Q: What does ωB97X-D3(BJ) give for the product complex of the vapor-phase ligand redistribution Al(CH3)2Cl + AlI3 → Al(CH3)ClI + Al(CH3)I2 (multiplicity = 1)?
A: The Al-C distance (bond that the reaction breaks) is 4.27 Å, the Al-C Mayer bond order (bond that the reaction breaks) is 0.00, the Al-I distance (bond that the reaction breaks) is 5.18 Å, the Al-I Mayer bond order (bond that the reaction breaks) is 0.00, the Al-I distance (bond that the reaction forms) is 2.45 Å and the Al-I Mayer bond order (bond that the reaction forms) is 1.19.

Task: estimate the r2SCAN+rVV10 result for trimethoxy(propyl)silane adsorbed on amorphous WO3 with an OH density of 4.1 nm⁻², as a model of native W oxide (1.46 nm² periodic slab model) (remark: not checked against measurements; one patch of a glass that a learned potential made).
Answer: molecular adsorption energy (negative if bound) -1.26 eV

Task: estimate the ωB97M-V//ωB97X-D3(BJ) result for the gas-phase electron-impact dissociative ionization PO(OH)2 + e⁻ → O⁺ + P(OH)2 + 2e⁻ (remark: not checked against measurements).
Answer: thermochemical threshold energy at 0 K 19.12 eV

Q: What does LC-ωPBE-D3(BJ)/SMD//B3LYP-D4 give for aqueous Ge-O scission with HF as the etching species (Ge(OH)3-OGe(OH)3 cluster for GeO2) (1 M etchant, 3 more waters treated explicitly, associative channel) (remark: this method missed its lab check)?
A: The Gibbs energy of the reactant complex relative to the separated reactants (25 °C) is 11.0 kJ/mol, the Gibbs energy of the first transition state relative to the separated reactants (Ge-F forms, 25 °C) is 35.5 kJ/mol, the Gibbs energy of the first intermediate relative to the separated reactants (adduct, 25 °C) is 24.9 kJ/mol, the Gibbs energy of the second intermediate relative to the separated reactants (adduct, 25 °C) is 13.1 kJ/mol, the Gibbs energy of the third transition state relative to the separated reactants (Ge-O breaks, 25 °C) is 27.7 kJ/mol and the Gibbs energy of the product complex relative to the separated reactants (25 °C) is 9.0 kJ/mol.

Task: estimate the ωB97M-V//ωB97X-D3(BJ) result for the gas-phase dissociation SnMe(OMe)3⁻ → Sn(OMe)3 + CH3⁻ (remark: not checked against measurements).
Answer: dissociation energy at 0 K 3.43 eV

Task: estimate the r2SCAN+rVV10 result for MoCl5 adsorbed on AlN(0001) surface terminated by NH2 on three quarters of the top Al and by NH3 on the remaining quarter (1.00 nm² periodic slab model) (remark: includes a surface proton's move; the polar slab has an unscreened field).
Answer: change in the cell's dipole moment on adsorption (positive if its positive end points outward) -2.13 e Å, zero-point correction to the adsorption energy 0.12 eV and harmonic entropy of adsorption (250 °C, 1 bar) -222 J/(mol K)

Task: estimate the BEEF-vdW on rev-vdW-DF2 geometries result for an ordered monolayer of the thiol C6H6S (R-SH → RS* + ½ H2, R = phenyl) on adsorbate-free Ta(110) surface (remark: not checked against measurements; a small difference, which magnifies errors).
Answer: reaction energy per added molecule (on going from 4.35 to 5.21 per nm², negative if favourable) -0.7 eV

Task: estimate the PBE0-D3(BJ)//ωB97M-V result for the gas-phase reaction SeH(OMe) → SeH2 + HCHO (remark: not checked against measurements).
Answer: activation enthalpy at 298 K (one step) 244.7 kJ/mol